Calculated properties

compound & space group & method & remark & electron effective mass [m_e] \\
\hline
tetragonal CuInI$_4$ & I$\bar{4}$ & N12 & doubtful: it relaxed to a cell whose proportions differ from the given one's by over 8% & 0.62 \\